DFT results

crystal, space group, case, method, remark, result
Mg2Pt, I4/mcm, (321) surface, r²SCAN, -, surface energy 1.22 J/m2
Ti2Ge, I4/mcm, (111) surface, r²SCAN, -, surface energy 2.08 J/m2
In4AsP3, Amm2, -, r²SCAN+rVV10, -, density 4.98 g/cm³; energy above competing phases 4 meV/atom; cohesive energy 3.39 eV/atom
ZrCu4Se4, I-42m, (101) surface, r²SCAN, perhaps lowered by a distortion, surface energy 0.58 J/m2
Ni4SrO8, R-3m, -, r²SCAN+U, -, net moment 0.00 μB/atom
SnAlAgTe4, I-4, -, r²SCAN+rVV10, -, energy of formation -0.30 eV/atom
W2VCrO8, C2/m, -, r²SCAN+U, -, largest atomic moment 2.48 μB; magnetisation 0.63 T; lead of parallel spins over the best other order 6 meV per magnetic atom
V4MgCu3O14, P1, -, the RPA on the spins' coupling (on r²SCAN+U's orbitals), too small to rank the orders, lead of parallel spins by the RPA -4 meV per magnetic atom